First-principles data

Ti at the Zr position (TiZr) (8-fold site) in Mn1 Sb3 Zr5 in No. 193 (1 in 20) was studied in r2SCAN+rVV10, where its ΔE_sub equals 0.46 eV.

Sn at the Cr position (SnCr) (site 1 of 2) in Cr1 N2 Ti1 in No. 164 (1 in 12) was studied in TM (remark: not the ground state; doubtful: it includes the strain energy of another functional's geometry), where its ΔE_sub equals 2.84 eV.

Within DFT-LDA, Ge at the Al position (GeAl) (next to 1 N) in Al2 In6 N5 P3 in No. 1 (1 in 4) (remark: doubtful: it includes the strain energy of another functional's geometry) is found to have a ΔE_sub of 1.81 eV.

Within r2SCAN+D3(BJ)-ATM, Rh at the Si position (RhSi) in C2 N4 Si1 in No. 224 (1 in 8) is found to have a ΔE_sub of 8.51 eV.